DFT results

[PBEsol ΔSCF on r2SCAN+rVV10 geometries] (-111)-oriented monoclinic HfO2 after surface hydroxylation (2.3 × 10¹⁴ terminal and 2.3 × 10¹⁴ bridging OH groups/cm²), surface O atom (bonded to H and Hf, and to Ir of the adsorbate; 0.1 Å above the adsorbate-free surface's top heavy atom) beside the adsorbed product of the step O-H* + Ir(acac)3 → O-Ir(acac)2* + Hacac, adsorbate coverage of 0.76 per nm² (remark: its lab check passed, but had no case like this; the product may have lower forms): O 1s binding energy (referenced to the vacuum level of the adsorbate-free surface, calibrated to one measured line) = 536.71 eV, oxygen 1s core-electron binding energy shift (ΔCEBE) from the same level in the substrate = 1.36 eV
[r2SCAN+rVV10] SiO2 (amorphous, densified), reaction Si-O + NH3 → Si-NH2 + H-O of one molecule with one Si-O bond, reaction product at one 1.65 Å bond chosen for a low-energy saddle point, where the attacked Si had 4 O neighbours and the leaving O had 2 Si, its other bond lying at 123° to this one (remark: the glass is a bond-switching model): Si(attacked)–O(leaving) distance = 3.12 Å, distance of the molecule's nitrogen atom from the attacked silicon atom = 1.71 Å, d(N_molecule–H_transferred) = 1.74 Å, distance between the leaving-group oxygen and the transferring hydrogen = 0.99 Å
[DD-PBE0 on HSE06 geometries] alpha-alumina (R-3c, No. 167), yttrium–oxygen defect pair (Y(Al)–O(i)), charge -1, spin 1/2, about C1 symmetry, nucleus: Al with 7 O at 1.85 to 2.13 Å, 2.0 Å from the atom with the most spin (remark: this charge is never the stable one; the isotropic part lacks core polarization): a_iso(²⁷Al) = -30.8 MHz, ²⁷Al dipolar hyperfine coupling b (A_∥ = a_iso + 2b) = -0.76 MHz
[harmonic transition-state theory on RPBE//rev-vdW-DF2] SiH2I2(ads) → SiH2I(ads) + I(ads) on Mo3Si(110) (Si termination, Br precoverage 7.4 nm⁻²), cell cross-section 1.35 nm^2 (remark: the layer rearranges into a higher form than its reference, and a lower one may exist): common logarithm of the rate constant of the back reaction in s⁻¹ per site, at 300 °C and unit coverages = 7.4
[DD-r2SCAN] bixbyite In2O3 (Ia-3), As on O's site, net spin 0 μB at charge +3 and 1 μB at charge +2, in a metastable form at charge +3 (remark: it has rearranged away from the named sites; one charge is never the lowest (negative U)): generalized coordinate change ΔQ, charge states +3/+2 = 6.97 amu^½ Å, maximum atomic displacement between charge states +3 and +2 = 1.06 Å
[RPBE on r2SCAN geometries] dititanium nitride (Ti2N) (P42/mnm, No. 136), Re(i) migration (remark: not checked against measurements; a lower, disordered structure isn't counted): diffusion barrier along [001] = 0.18 eV, barrier to long-range 3D migration = 0.92 eV, solution energy at the highest saddle point, relative to bulk Re = 6.05 eV
[LAK on r2SCAN geometries] amorphous indium-gallium oxide (1:5 In:Ga), O atom (bonded to 3 Ga; 2.90 Å from the defect) at an O vacancy with one H 2.2 Å away (charge -1; as H on metal; the missing O was bonded to 3 Ga; the metals nearest to the vacant site are Ga at 1.5 Å, Ga at 1.6 Å, Ga at 2.2 Å, In at 3.2 Å and Ga at 3.4 Å) (remark: such values missed their lab check; a learned potential made the glass; metals trap two of the electrons, and in HSE06 such forms are almost never as stable as charge +1): oxygen-17 quadrupolar coupling C_Q = 5.65 MHz
[LAK on r2SCAN geometries] amorphous In-Ga oxide (In:Ga = 2:1), H atom (neighbours In at 1.76 Å (which has 5 O), In at 2.43 Å (6 O); nearest O at 2.41 and 2.65 Å) at an O vacancy holding one H (charge -1; as H on metal; the missing O was bonded to 2 In and 1 Ga; nearest metals In at 1.6 Å, Ga at 1.8 Å, In at 2.2 Å, In at 3.5 Å and In at 3.5 Å) (remark: such values missed their lab check, which had only other elements; a learned potential made the glass; it may ionize in a larger cell; metals trap two of the electrons, and in HSE06 such forms are almost never as stable as charge +1): ²H NMR quadrupolar coupling parameter C_Q = 0.051 MHz, quadrupole asymmetry parameter η = 0.11
[r²SCAN] osmium monosilicide (OsSi) (Pm-3m, No. 221), freestanding (110) thin film (t = 1.87 nm), 9-atomic-layer-thick film: relaxed interlayer spacing d_1,2 (layers numbered from the top) = 2.067 Å, relaxed interlayer spacing d_2,3 (layers numbered from the top) = 2.077 Å, relaxed interlayer spacing d_3,4 (layers numbered from the top) = 2.079 Å
[RPBE on r2SCAN+rVV10 geometries] wurtzite-structured AlN(0001) thin film with ruthenium (0001) top and bottom electrodes shorted together, 8 cation planes thick, hcp Ru strained to fit the film, abrupt single-domain model, with 1/3 H added for each outermost cation at its top interface, polarized toward the top interface (remark: not checked against measurements; includes any change in the interface's reconstruction): hydrogenation energy of the interface relative to the stoichiometric one, referenced to H2 at 0 K, uncorrected = -0.01 eV per H added
[harmonic transition-state theory on rev-vdW-DF2] NiCl2* → NiCl* + Cl* on Ni/Si-terminated NiSi(111) with 5.2 preadsorbed CH3 per nm², cell cross-section 1.16 nm^2 (remark: this method missed its lab check on clean surfaces' barriers; the layer rearranges into a higher form than its reference, and a lower one may exist; it may split as it lands; the barrier may be too high, as the path starts above the reactants' lowest state): lg(k_fwd/s⁻¹) at 200 °C = 5.5, lg(k_fwd/s⁻¹) at 300 °C = 6.7, lg(k_fwd/s⁻¹) at 400 °C = 7.6
[RPBE//r2SCAN+rVV10] (111) facet of BaF2, reaction Ba* + 2 F* + 2 CO(g) → Ba vacancy + BaF2(CO)2(g) at a top Ba atom (originally bonded to 7 F), 1.48 nm^2 surface supercell (remark: not checked against measurements): energy of the overall reaction per atom removed = 4.06 eV
[r2SCAN ΔSCF] amorphous Ga2O3, Ga atom (neighbours O at 1.83, 1.84, 1.88 and 1.91 Å; nearest metal Ga at 3.06 Å; 2.39 Å from the defect) at interstitial H (charge +1; as a hydroxyl; nearest metals Ga at 2.3 Å, Ga at 2.4 Å, Ga at 2.7 Å, Ga at 2.7 Å and Ga at 3.0 Å) (remark: not checked against measurements; a learned potential made the glass; without the cell's charged background, about 0.2 eV higher per unit of positive charge): Ga 2p chemical shift in binding energy, referenced to the average of all Ga sites in the defect-free film = 0.56 eV
[ωB97X-D3(BJ)] transition state of the gas-phase protolysis Ti(CH3)2Cp2 + HCOOH → Ti(HCOO)(CH3)Cp2 + CH4, singlet pathway: length of the breaking Ti–C bond = 2.28 Å, Mayer bond order (MBO) of the Ti–C bond being broken = 0.73, length of the breaking H–O bond = 1.34 Å, Mayer bond order (MBO) of the H–O bond being broken = 0.34, forming Ti–O bond length = 3.27 Å, Mayer bond order of the incipient Ti···O bond = 0.07
[r2SCAN+rVV10] clean GaAs(110) surface, reaction Sb(CH3)3(g) → Sb(CH3)2* + CH3* (dissociative adsorption; Sb(CH3)2 goes to the As atom and CH3 to the Ga atom) at two top atoms that face each other across a trough (bare Ga and bare As), periodic surface cell, 1.35 nm²: zero-point energy correction to the activation energy from the adsorbed state = -0.03 eV, ZPE correction to the apparent activation barrier, measured from the separated reactants = -0.01 eV, zero-point vibrational contribution to ΔE_ads in the pre-reaction state = 0.02 eV, zero-point vibrational contribution to the energy of reaction, with the separated reactants as the zero of energy and the product as the final state = -0.01 eV
[r2SCAN + one-dimensional multiphonon theory with HSE06 coupling] rutile tin dioxide (P42/mnm, No. 136), zinc substituting for tin (Zn(Sn)), total magnetic moment 1 μB for q = -1 and 0 μB for q = -2 (remark: other routes probably dominate; depends on where the coupling is taken; such values missed their lab check badly, and real capture can be far faster): direct multiphonon electron capture cross-section at 300 K, charge state -1 = 1.5e-22 cm²
[HSE06 on r2SCAN+rVV10 geometries] perovskite CaTiO3 with 2 Er for Ti and 1 O vacancy in 8 formula units, lowest arrangement found, stress-free, space group P1 (remark: not checked against measurements; 4f levels left out): calculated E_g = 4.78 eV
[B2GP-PLYP-D3(BJ)//ωB97X-D3(BJ)] gas-phase ion-pair formation e⁻ + BCl2(hmds) → BCl(hmds)⁺ + Cl⁻ + e⁻, hmds: bis(trimethylsilyl)amido (remark: not checked against measurements): thermochemical onset at 0 K = 6.68 eV
[r²SCAN] 4H-SiC (P63mc), Mg on Si's site next to Mg on Si's site, on the hexagonal site of Si and the quasi-cubic site of Si, net spin 2 μB at charge 0 and 3 μB at charge -1, in a metastable form at charge -1 (remark: the spin is unsure; may be a broken-symmetry spin state; such energies were too low in their lab check): vertical emission energy for radiative capture of an electron by the defect in charge state 0 = 1.99 eV, vertical defect-to-conduction-band transition energy, initial charge -1 = 2.41 eV, vertical emission energy for radiative capture of a hole by the defect in charge state -1 = 0.20 eV, vertical absorption energy for exciting a valence band electron to the defect at charge 0 = 0.62 eV
[r²SCAN] amorphous In-Ga-Zn oxide (In:Ga:Zn = 2:1:2), Zn atom (bonded to 5 O; 3.67 Å from the defect) at an O vacancy (charge +2; the missing O was bonded to 2 In, 1 Ga and 1 Zn; nearest metals Zn at 2.0 Å, Ga at 2.5 Å, In at 2.6 Å, In at 2.7 Å and Ga at 2.8 Å) (remark: not checked against measurements; a learned potential made the glass; without the cell's charged background, about 0.2 eV higher per unit of positive charge; with the core hole its sign may differ): initial-state Zn 1s core-level shift (CLS) from the mean Zn binding energy in the defect-free film = -0.19 eV, initial-state chemical shift of the Zn 1s XPS binding energy from the same atom's defect-free value = 0.31 eV
[r2SCAN ΔSCF] amorphous In-Ga-Zn oxide (In:Ga:Zn = 5:1:3), O atom (neighbours Zn at 2.01 Å (which has 4 O), In at 2.09 Å (5 O), Zn at 2.15 Å (5 O), In at 2.15 Å (5 O); 2.88 Å from the defect) at interstitial H (charge -1; as H on metal; nearest metals In at 1.8 Å, In at 1.9 Å, Zn at 2.8 Å, Ga at 2.9 Å and Zn at 3.2 Å) (remark: not checked against measurements; a learned potential made the glass; usually not the lowest form at this charge; without the cell's charged background, about 0.2 eV higher per unit of positive charge): O 1s chemical shift in binding energy, referenced to the average of all O sites in the defect-free film = -0.37 eV
[TASK on r2SCAN geometries] Al-doped ZnTe (F-43m, 2.8×10²⁰ cm⁻³, 1.56% of Zn sites substituted), non-SOC calculation, ordered array of charge-neutral dopants, undoped r2SCAN+rVV10 cell parameters (remark: not checked against measurements): height of the Fermi level above the conduction band bottom for rigid-band doping of the pure crystal to the same free-electron density = 0.389 eV, N(E_F) of the undoped host with rigid bands filled to the same electron concentration = 2.8e+21 per eV per cm³
[rev-vdW-DF2//r2SCAN+rVV10] Zr(NEtMe)4 adsorbed on GaN(0001), with OH on three in four of the top Ga atoms and H2O on the rest, coverage 0.95 per nm², reacted: ZrC12H34N4 (with H2 from the surface, on O) (remark: not checked against measurements; the slab has an unscreened polarization field; the surface is metastable, as it has a lower form; other products may be lower): E_ads for reactive adsorption from the gas phase (negative if exothermic) = -1.80 eV
[r2SCAN on r2SCAN+rVV10 geometries] Te-site-doped 2H-MoTe2 (P63/mmc) with an atomic ratio I/(Te + I) of 2.08% (5.4×10²⁰ cm⁻³), ordered uncharged dopants in a bulk layered crystal, r2SCAN+rVV10-optimized lattice of the undoped material, spin-orbit effects ignored (remark: not checked against measurements; the sampled k-points may miss some valleys): E_F − E_C (undoped host with the same number of electrons in jellium) = 0.127 eV
[HSE06] near-interface N_O in an a-SiO2/a-InGaZnO4 stack, at a depth of 2.5 Å in amorphous InGaZnO4 from interface 1, with 1 Ga, 1 In and 1 Zn nearest neighbors (remark: one site in one model; a metastable level; includes a wider rearrangement of the stack; not converged with the cell's size; this method missed its lab check; includes rebonding): offset ΔQ of the potential energy minima in the configuration coordinate diagram, +1/0 = 26.4 amu^½ Å
[DD-r2SCAN] bromellite (beryllium oxide), fluorine interstitial (F(i)), lowest-energy state along the hop path (remark: a rival form or path lies close; not checked against measurements): charge-state +1 relaxation volume, Fermi level pinned to the valence band edge = 12.2 Å³, trace of the relaxation volume tensor for q = +1, E_F at the CBM = 20.3 Å³
[HSE06] amorphous In-Ga oxide (In:Ga = 1:2), O vacancy (charge +1; the missing O was bonded to 1 In and 2 Ga; nearest metals Ga at 1.8 Å, Ga at 1.9 Å, In at 2.0 Å, Ga at 3.0 Å and Ga at 3.3 Å) (remark: not checked against measurements; a learned potential made the glass): energy with respect to the mean of the two adjacent charge states (positive means this state is never stable) = 1.10 eV
[TASK on r2SCAN+rVV10 geometries] short-circuited Rh/o-Hf0.5Zr0.5O2/Rh heterostructure (polar Pca2_1 phase, all layers (111)-oriented), 6 cation planes thick, ordered alloy, fcc Rh strained to fit the film, abrupt single-domain model, polarization counted from cubic fluorite, with 1/2 O removed and 1/2 N added for each outermost cation at its top interface, polarized away from the top interface (remark: the same calculation in HSE06 missed its lab check): n-type Schottky barrier with polarisation pointing away from the interface = 2.22 eV, conduction-band offset from the electrode Fermi level (P toward the interface) = 2.58 eV, hole Schottky barrier height with polarization pointing away from the interface = 3.10 eV, hole barrier height for polarization directed toward the interface = 2.74 eV
[DD-PBE0 on HSE06 geometries] magnesium oxide (MgO), lithium–nitrogen defect pair (Li(Mg)–N(O)), charge 0, spin 1, about C2v symmetry, nucleus: O with 6 Mg at 2.09 to 2.13 Å, 2.96 Å from the atom with the most spin, mean of 4 alike (remark: the sign means little, as η is near 1): nuclear quadrupole coupling constant of ¹⁷O = -0.49 MHz
[PW6B95-D3(BJ)//ωB97X-D3(BJ)] pre-reactive complex of WO2Cl2 and HCOOH in their gas-phase addition to form WO(HCOO)(OH)Cl2, total electron spin 0 (remark: not checked against measurements): enthalpy at 298 K with respect to the infinitely separated reactants = -59.2 kJ/mol
[RPBE//rev-vdW-DF2] reaction SiH2Cl2* → SiHCl2* + H* on Si-terminated IrSi(011) (axes b < a < c) precovered with 19.1 Ir per nm², cell cross-section 1.57 nm^2 (remark: the surface itself rearranges; it may split as it lands; the saddle is mainly another motion than the bond's breaking; the reactant is unbound in this method, so this means little): activation energy from the adsorbed reactant = 0.21 eV
[RPBE//rev-vdW-DF2] reaction AlH3(N(CH3)3)* → AlH2(N(CH3)3)* + H* on Al-terminated γ-TiAl(110) precovered with 8.8 CH3 per nm², cell cross-section 1.37 nm^2 (remark: the surface itself rearranges; counts from the reactant's rearranged layer; the search may have missed a lower arrangement of the layer; may include a further rebuilding of the surface; the layer is metastable): transition-state energy relative to the gas-phase reactant = 0.84 eV, change in transition-state energy from the clean surface, with both energies relative to the gas = 1.58 eV